r²SCAN predicts that a Si dangling bond (backed by two Si and one Ge) with added OH near the interface of HfO2/SiO2 on Si0.5Ge0.5(001) strained to Si (0.6 Å into the Si0.5Ge0.5 from interface 1, the upper (001) face of Si0.5Ge0.5 against SiO2) (remark: one site in one model; the site was built around H, so may be tight; a lower structure may be missing; its depth differs with its charge; not checked against measurements) has an Eb (positive if bound) relative to an isolated OH radical at fixed charge 0 of 4.72 eV, an Eb (positive = bound) vs. free OH radical, EF = E_VBM of Si₀.₅Ge₀.₅ of 4.72 eV, an OH-radical binding energy, positive if bound, Fermi level at the gap center of Si₀.₅Ge₀.₅ of 4.60 eV and a ΔEb (positive if bound) relative to a free OH radical for EF = E_CBM(Si₀.₅Ge₀.₅) of 4.40 eV.
r²SCAN predicts that an O vacancy with added H and F near the interface of SiO2 on the polar faces of 4H-SiC (0.9 Å inside the amorphous SiO₂ layer from interface 1, which it forms with the Si face ((0001)) of 4H-SiC) (remark: one site in one model; its depth differs with its charge; not checked against measurements) has an energy to remove the bound H and F as free atoms at constant charge 0 of 7.07 eV, a binding energy (positive if bound) relative to a free H atom and a free F atom (Fermi level at mid-gap of 4H-SiC) of 7.07 eV and a binding energy (positive if bound) relative to a free H atom and a free F atom (Fermi level at the CBM of 4H-SiC) of 7.07 eV.
r²SCAN+rVV10//rev-vdW-DF2 predicts that an adlayer of CuCp on Al/Cu-terminated θ-CuAl2(101) (supercell area of 1.41 nm²) (remark: not checked against measurements; at best metastable in rev-vdW-DF2; lies above a mixture of thinner and denser layers in rev-vdW-DF2) has a mean formation energy per adsorbate at 2.1 per nm², against Cu(s), CH₄(g) and H₂(g) of 5.95 eV.
HSE06 gives a germanium monovacancy neighboring an antimony substitutional on germanium in argutite (germanium dioxide) (charge -2, spin 1/2, about C1 symmetry, nucleus: O with 3 Ge at 1.86 to 1.92 Å, 2.56 Å from the atom with the most spin) an isotropic ¹⁷O HFCC of -4.34 MHz, an anisotropic part b of the ¹⁷O hyperfine interaction (A∥ = a_iso + 2b) of -4.12 MHz, a quadrupolar coupling constant χ of oxygen-17 of 7.61 MHz, an EFG asymmetry parameter η of 0.09, a local spin population from Voronoi analysis of 0.019 electrons and an atomic s spin population ρs (PAW sphere) of 0.001 electrons.
r²SCAN gives carbon trapped by the silicon vacancy in nickel disilicide (NiSi₂) (Fm3̄m, cubic) (C coordinated by 4 Si, one Ni displaced from its lattice site onto the Si sublattice) a ħω_min of the three C normal modes (frozen host) of 71 meV, a ħω_2 of C in the frozen host (ω1 ≤ ω2 ≤ ω3) of 71 meV and a ħω_max of the three C modes (fixed host) of 90 meV.
RPBE//r²SCAN+rVV10 gives the reaction Zr(CH3)4* → Zr vacancy + Zr(CH3)4(g) at a top Zr atom (originally bonded to 6 F; already out on the surface, 6.4 Å from its lattice site) on fluorinated monoclinic ZrO2(-111), with 18.0 F per nm² (in a rebuilt form of the surface, 1.33 nm² cell) (remark: not checked against measurements; the surface has many rebuilt forms, and lower ones may exist; the surface is metastable, as it has a lower form) an energy to desorb the etch product of -0.17 eV.
PBEsol gives SiC (F-43m) (under a constant hydrostatic pressure of 4 GPa) a lattice constant a of 4.334 Å. Measurements on SiC (β, F-43m) at ambient pressure find a = 4.358 Å.
harmonic transition-state theory on optB88-vdW//rev-vdW-DF2 gives HCOOH(a) → HCO(a) + OH(a) on Rh(211) precovered with 9.4 × 10¹⁴ CO/cm² (supercell area of 1.07 nm²) (remark: the same calculation in rev-vdW-DF2 missed its lab check on clean surfaces' barriers) a log10 of the forward rate coefficient in s⁻¹ at 200 °C of -7.6, a log10 of the forward rate coefficient in s⁻¹ at 300 °C of -4.1, a log10 of the forward rate coefficient in s⁻¹ at 400 °C of -1.7, a log10(k_rev/s⁻¹) at 300 °C, per site at unit coverages of 1.5 and a decadic logarithm of the reactive sticking coefficient at 300 °C in the absence of blocking by the layer of -14.4.